DFT results

formula & theory & result \\
\hline
Ti(N(CH3)2)2(HCl)NCl adsorbed on N/Ti-terminated TiN(100) & rev-vdW-DF2 & largest Ti-Cl bond length inside the adsorbate 2.75 angstrom; length of the Cl–H bond in the adsorbed state 1.34 angstrom \\
Ti(C$_{2}$H$_{4}$)Cl$_{3}$ adsorbate on Al$_{3}$Ti(110), Al-terminated & rev-vdW-DF2 & largest Ti-Cl bond length inside the adsorbate 2.50 angstrom \\